Simulation summary

According to r2SCAN, LaThRu6B4 (space group P6/mmm) has an a-axis lattice constant of 5.539 Å, a unit cell dimension c of 6.109 Å, a D_calc of 10.44 g/cm³, an average nearest-neighbor distance of 2.350 Å, a minimum first-shell distance around Ru of 2.208 Å and a longest Ru bond length in the first coordination shell of 2.214 Å.
At the PBEsol level, MoGeSi (space group I4mm) shows an a-axis lattice constant of 3.246 Å, a unit cell dimension c of 8.008 Å, a D_calc of 7.742 g/cm³, an average nearest-neighbor distance of 2.617 Å, a minimum first-shell distance around Ge of 2.614 Å and a longest Ge bond length in the first coordination shell of 2.683 Å.